DFT results

Lu3NiGa2In3 in P-62m, No. 189 by HSE06 → theoretical energy gap 0.0 eV